With HISS, we obtain for interstitial H near the interface of Hf0.5Zr0.5O2/SiO2 on Si(001) (4.8 Å into the amorphous Hf0.5Zr0.5O2 from interface 2, the first interface of SiO2 with Hf0.5Zr0.5O2, bonded to 1 O at charge +1, bonded to 1 Hf + 2 Zr at charge -1, Fermi level at the VBM of Si, against H2 molecules) (remark: one site in one model; the H stays a proton, with its electrons on the stack's own atoms; not checked against measurements) a formation energy (charge 0) of 1.49 eV.
Calculations on CH4 adsorption on NH2- and H-covered Si(100)-2×1, one NH2 and one H per dimer, all NH2 on the same side of the row (molecular adsorption, coverage 0.85 nm⁻²) with r2SCAN+rVV10 yield a shortest nonbonded distance from adsorbate H to surface H of 2.35 Å and a largest change in C-H bond length on adsorption of 0.002 Å.
Calculations on a Ga self-interstitial (Ga_i) in gallium phosphide GaP (charge +2, spin 1/2, about Td symmetry, nucleus: P with 4 Ga at 2.33 to 2.37 Å, 4.57 Å from the atom with the most spin, mean of 12 alike) with PBEsol on HSE06 geometries yield a net spin on the atom (in its Voronoi cell) of 0.007 electrons.
With HSE06 on r2SCAN+rVV10 geometries, we obtain for wz-AlN with V_Al at the 180° DW on (11-20) (armchair domain wall, defect charge -3, wall area per defect 107 Å², moving as a flat plane) (remark: not checked against measurements; uncorrected for its images' field, which can attract the wall) a barrier for the wall to step through the defect (easier direction) of 1.270 eV, a barrier for the wall to step through the defect (harder direction) of 1.270 eV, a highest overall climb for the wall to pass the defect (easier direction) of 2.442 eV and a highest overall climb for the wall to pass the defect (harder direction) of 2.443 eV.
Calculations on wurtzite-structure Al0.83Sc0.17N with 16.7% of its cation sites occupied by Y (zero stress, single Al32Sc8Y8N48 SQS, monodomain state) with PBEsol (remark: not checked against measurements) yield an elastic constant C11 of 263 GPa, an elastic constant C12 of 141 GPa, an elastic constant C13 of 124 GPa, an elastic constant C33 of 201 GPa and an elastic constant C44 of 84 GPa.
Calculations on a Zn atom occupying a Mo lattice site (Zn_Mo) in 2H-MoS2 (space group P6_3/mmc) with DD-RSH-CAM (remark: a further charge may be stable) yield a highest stable charge of 0.00 e and a lowest stable charge of -2 e.
Calculations on Hf(OMe)4 adsorbed on β-Si3N4(0001) with 6.0 NH2 and 6.0 NH per nm² (coverage 0.67 per nm², intact) with r2SCAN+rVV10 yield a shortest bond from adsorbate Hf to surface N of 2.34 Å, a shortest hydrogen bond (N-H···O, from the surface's H to the acceptor) of 2.00 Å, a largest change in Hf-O bond length on adsorption of 0.081 Å and a largest change in C-O bond length on adsorption of 0.017 Å.
With r2SCAN+rVV10, we obtain for the α-Al2O3(0001)-supported Pt_3 cluster (bare support) (best structure from the search, no reaction with the substrate) (remark: this method missed its lab check; the flat form isn't level) a binding energy per atom against isolated adatoms (positive if bound) of 1.43 eV, an energy to detach one atom as an isolated adatom of 2.32 eV, an energy per atom relative to the bulk metal of 2.23 eV and a binding energy per atom against free atoms (positive if bound) of 3.88 eV.
With ωB97M-V/SMD//B3LYP-D4, we obtain for the oxidative reaction of the HO2⁻ ion with the Ge–Ge linkage of GeH2(GeH3)–GeH3 (a molecular model of germanium) in aqueous medium (3 additional explicit water molecules, 1 M etchant, single-step oxidation) (remark: this method missed its lab check; probably too high, as this functional overestimates saddles with a long O-O bond) a Gibbs energy of the transition state relative to the separated reactants (2 Ge-O bonds form, Ge-Ge breaks, O-O breaks and H transfer, 25 °C) of 120.7 kJ/mol.
With HSE06-D3(BJ)//r2SCAN+rVV10, we obtain for the reaction O-Zr(C5H5)(NMe2)2* + O3 → O-Zr(C5H5)(NMe2)(NMeCH2-OOOH)* (oxidant's insertion; following O-H* + ZrCp(NMe2)3 → O-Zr(C5H5)(NMe2)2* + HNMe2; the grafted Zr is bonded to one O of the surface) on alpha-cristobalite SiO2 (101) surface, single silanol coverage 4.9 /nm² (1.63 nm² supercell) (remark: not checked against measurements; a lower path may exist; one determinant describes ozone poorly) a transition-state energy (relative to the separated reactants) of -0.12 eV and a reverse barrier of 2.02 eV.
With PBEsol ΔSCF on r2SCAN+rVV10 geometries, we obtain for a surface Ti atom (bonded to 5 N, and to F of the adsorbate; 0.1 Å above the adsorbate-free surface's top heavy atom) beside adsorbed atomic F on bare TiN(100) (coverage 0.86 per nm²) (remark: its lab check passed, but had no case like this; its calibration, in a metal, may not carry over) a core-level Ti 2p3/2 binding energy (from the Fermi level, calibrated to one measured line) of 455.53 eV.
Calculations on the gas-phase reaction Hf(CH3O)(MeCp)2(CH3) + Si(NH2)4 → Hf(NHSi(NH2)3)(CH3O)(MeCp)(CH3) + MeCpH (second reactant: a molecular model of an amino group; surface modeled: silicon nitride; MeCpH: 1-methylcyclopentadiene) with ωB97M-V//ωB97X-D3(BJ) (remark: not checked against measurements; another of the model's groups binds in the highest saddle, which may lie too low) yield an activation enthalpy at 298 K (from separated reactants, singlet path) of 88.0 kJ/mol.
With PBEsol (partly with r2SCAN force constants) + T-matrix and Boltzmann transport, we obtain for Zn on B's site in BN (space group F-43m) (charge -1, no free-carrier scattering, 1e20 defects/cm³) (remark: the same calculation in r2SCAN missed its lab check on dopants that give free carriers; the defect's scattering is probably a little low) a lattice thermal conductivity at 200 K of 532 W/(m K), a lattice thermal conductivity at 400 K of 315 W/(m K) and a lattice thermal conductivity at 600 K of 265 W/(m K).
With r²SCAN, we obtain for interstitial O at the asymmetric 64° grain boundary (8 -9 1 12)/(3 2 -5 -18) in hcp Ru (site ranked 12 of 159 from the most stable by a learned potential, 0.8 solute atoms per nm²) (remark: the solute changed the boundary's structure) a shortest O-Ru distance of 1.98 Å, a Bader charge of the O solute of -0.97 e and a Voronoi volume of the O solute of 11.4 Å³.
With harmonic transition-state theory on r2SCAN+rVV10//rev-vdW-DF2, we obtain for the reaction SiH3N(C(CH3)(NCH3))(CH3)* → Me-amd* + SiH3* on Sc/Si-terminated ScSi(010) (axes c < a < b) (Me-amd: N,N'-dimethylacetamidinate) (remark: the same calculation in rev-vdW-DF2 missed its lab check on barriers; it probably has a faster way to split) a log10 of the forward rate constant in s⁻¹ (200 °C) of 11.8, a log10 of the forward rate constant in s⁻¹ (300 °C) of 12.1, a log10 of the forward rate constant in s⁻¹ (400 °C) of 12.4 and a log10 of the reaction probability per collision from the gas (300 °C) of 0.0.
Calculations on the gas-phase dissociative electron attachment e⁻ + RuH2F2 → RuH2F + F⁻ with PBE0-D3(BJ)//ωB97X-D3(BJ) (remark: not checked against measurements; a species has a lower, rearranged form) yield a thermochemical threshold energy at 0 K of 1.59 eV.